First-principles data

Crystal, Space group, System, Method, Remark, Result, measured
P21/c monoclinic phase of ZrO2 with Lu dopants at 12.5% of cation sites and charge-neutralizing O vacancies at 3.12% of sites, -, "zero external stress, random alloy modelled by one Zr28Lu4O62 SQS", hybrid DFT (HSE06), not checked against measurements, calculated VBM–CBM gap (counting any defect levels) 4.97 eV, -
wurtzite zinc oxide, "P6_3mc, No. 186", -, HSE06 (as a correction to r²SCAN forces), -, a-axis length 3.255 Å; unit-cell edge length c 5.244 Å, "a = 3.25, c = 5.206 Å"
gas-phase reaction P(SMe)3 → P(SMe)2 + SMe, -, -, PBE0-D3(BJ), not checked against measurements, ΔH_diss(298 K) of the bond 251.9 kJ/mol; molar reaction entropy Δ_rS_m at 298 K and 1 bar 176 J/(mol K), -
intermediate in the aqueous cleavage of the Si-Si bond of Si(OH)3-SiH3 (a cluster model of silicon) by HF with HCl, -, "3 further explicit waters, etchant at 1 mol/L, its parts already together, associative path; at this point: adduct", ωB97M-V/SMD//B3LYP-D4, -, Wiberg bond index of the Si–Si bond to the leaving group 0.88; central Si atomic charge (IAO) 1.56 e; net atomic charge of the leaving Si from IAO population analysis 0.28 e; Wiberg bond order (WBO) of the new silicon–fluorine bond 0.45, -
HI on I-precovered Mo(110) (6.2 I/nm²), -, slab area 1.12 × 10⁻¹⁴ cm² per cell, rev-vdW-DF2, this method missed its lab check on clean surfaces; an adsorbed state may be short-lived, shift in adsorption energy vs. the clean surface (positive if weaker) 0.60 eV, -
(101)-oriented α-cristobalite SiO2 with a single-silanol surface concentration of 4.9 × 10¹⁴ cm⁻², -, "adsorbed product of the step Hf-O-H* + ZnEt2 → Hf-O-ZnEt* + C2H6 (earlier: HfCl4 binds at O-H and loses Cl as HCl, then H2O replaces the grafted group's Cl with OH, releasing HCl (three times)), coverage = 0.61/nm2", r²SCAN on r²SCAN+rVV10 geometries, the product may have lower forms, adsorbate-induced VL shift vs. the surface before adsorption -0.51 eV, -
"Si-substituted Pbca Hf0.5Zr0.5O2 (antipolar orthorhombic), Si/(all cations) = 6.25%", -, "zero external stress, random alloy modelled by one Hf15Zr15Si2O64 SQS", HSE06 on r²SCAN+rVV10 geometries, not checked against measurements, calculated VBM–CBM gap (counting any defect levels) 5.29 eV, -
aluminum- and chlorine-doped TiO2 anatase (2 Al in place of titanium and 2 Cl in place of oxygen in 8 formula units), -, "most stable arrangement identified, cell fully relaxed at 0 GPa", r²SCAN+rVV10, this method missed its lab check; these methods wrongly put other TiO2 phases below rutile, energy difference ΔE relative to the rutile structure 22.7 meV per formula unit, -